Formula, Space group, Functional, Mean electron effective mass [m_e]
Rb2Cd2Si2O7, P-31m, r2SCAN meta-GGA, 0.41